First-principles data

When a neutral Ge vacancy defect (Vac_Ge) in strontium hexafluorogermanate (No. 148) (32-atom supercell, referenced to the pure elements) is calculated with GGA-PBEsol, the E_form is 14.36 eV. When neutral Sn on the In site (Sn_In) in BaInPt2Sn (No. 2) (periodic cell with 30 atoms) is calculated with r²SCAN, the average outward displacement of the defect's nearest neighbors is -0.035 Å and the maximum host-atom displacement is 0.043 Å.